First-principles data

According to r2SCAN, Nb$_{5}$Ru$_{6}$Ge in Immm has a Nb 4d PDOS at E$_{F}$ (states/eV/Nb atom) of 0.83, a Ru 4d PDOS at E$_{F}$ (states/eV/Ru atom) of 0.62, a Ge 4s PDOS at E$_{F}$ (states/eV/Ge atom) of 0.075 and a Ge 4p PDOS at E$_{F}$ (states/eV/Ge atom) of 0.29.
According to r2SCAN+rVV10, Cs$_{2}$ZnP$_{2}$Se$_{6}$ in P$\bar{1}$ has a slope of E$_{g}$ versus pressure of -47.7 meV/GPa, a theoretical volume deformation potential of the band gap a$_{V}$ of 0.82 eV, a theoretical dE_g^dir/d ln V of 0.95 eV and a bulk modulus (K) of 17.2 GPa.
According to r2SCAN+rVV10, CsBeI3 in C2/m has a distance to the convex hull of 0.0 meV atom⁻¹, an E$_{coh}$ per atom of 2.95 eV atom⁻¹, a mass density of 4.39 g/cc and a heat of formation with spin-orbit effects included of -1.130 eV atom⁻¹.
At the r2SCAN+rVV10 shifted to the HSE06 gap level, Ca6Bi3P in C2/m shows a refractive index n (λ → ∞) of 3.07, a high-frequency dielectric constant of 9.41, an index of refraction n for 589 nm light of 3.80, a long-wavelength Δn of 0.087, a birefringence Δn at 589 nm of 0.476 and a direct optical absorption onset E$_{onset}$ at 1 μm⁻¹ of 1.31 eV.
According to r2SCAN+U, NaFe$_{3}$O$_{5}$ in Pnnm has an iron 3d occupation number per atom of 5.7, a centroid of the occupied Fe 3d PDOS (E$_{VBM}$ = 0) of -6.22 eV, an oxygen 2p occupation number per atom of 5.2 and a centroid of the occupied O 2p PDOS (E$_{VBM}$ = 0) of -3.46 eV.
At the r2SCAN+rVV10 level, C$_{3}$H$_{12}$BN in R3m shows an electron effective mass of 1.40 m_0.
According to r2SCAN, FrLiSO3·2H2O in #8 has a V$_{zz}$(Fr) of 20.4 ×10²¹ V/m², a Fr-site field-gradient asymmetry parameter of 0.12, a V$_{zz}$(Li) of 0.075 ×10²¹ V/m², a Li-site field-gradient asymmetry parameter of 0.35, a Li quadrupolar coupling magnitude of 0.073 MHz and a frequency of the uppermost Li NQR line of 0.037 MHz.
According to HSE06, IrBr$_{2}$Cl$_{6}$ in C2/c has a theoretical bandgap of 0.96 eV.
At the r2SCAN level, LaOsGeSi in P2$_{1}$/m shows a La 5d PDOS at E$_{F}$ (states/eV/La atom) of 0.42, a La 4f PDOS at E$_{F}$ (states/eV/La atom) of 0.085, an Os 5d PDOS at E$_{F}$ (states/eV/Os atom) of 0.42, a Ge 4s PDOS at E$_{F}$ (states/eV/Ge atom) of 0.047, a Ge 4p PDOS at E$_{F}$ (states/eV/Ge atom) of 0.22 and a Si 3p PDOS at E$_{F}$ (states/eV/Si atom) of 0.16.
According to r2SCAN, ScNiC$_{2}$ in Amm2 has a shear modulus G of 104 GPa, a modulus of elasticity of 263 GPa, a Poisson's coefficient ν of 0.26, a mass density of 5.01 g/cc, a bulk modulus (K) of 167 GPa and a universal anisotropy index A^U of 0.78.
At the r2SCAN level, Y$_{2}$Ag$_{2}$Ge$_{3}$ in Cmcm shows an imaginary part of the interband dielectric function at 3 eV of 17 and an imaginary part of the interband dielectric function at 5 eV of 8.0.
At the r2SCAN+U level, γ-LiFeO$_{2}$ shows a density of states effective mass for electrons of 14 m_0, a N$_{C}$ (300 K) of 1.4e+21 cm⁻³, a splitting between the lowest CB and the next like-spin CB of 0.00 eV, a hole eff. mass of 1.9 m_0, an effective hole mass for density of states calculations of 7.4 m_0 and an effective DOS N$_{v}$ (T = 300 K) of 5.1e+20 cm⁻³.
At the r2SCAN level, Sr2Au3ZnAl4 in P-4m2 shows an enthalpy of formation of -0.61 eV atom⁻¹.
According to r2SCAN+rVV10, Na$_{4}$ScPa$_{3}$Se$_{8}$ in R$\bar{3}$m has a Bader partial charge averaged over Na sites of 0.86 e, a Bader partial charge averaged over Sc sites of 1.74 e, a Bader partial charge averaged over Pa sites of 1.85 e and a Bader partial charge averaged over Se sites of -1.34 e.
According to r2SCAN+U, Ba2CrHfO6 in I4/mmm has an average spin moment per Cr atom including induced moments of 2 Bohr magnetons.
At the r2SCAN level, Rb3(CO3)F in R-3c shows a V$_{zz}$(Rb) of 4.12 ×10²¹ V/m², a Rb-site field-gradient asymmetry parameter of 0.92, a Rb quadrupolar coupling magnitude of 13.3 MHz, a frequency of the uppermost Rb NQR line of 7.52 MHz, a V$_{zz}$(C) of 3.07 ×10²¹ V/m² and a C-site field-gradient asymmetry parameter of 0.00.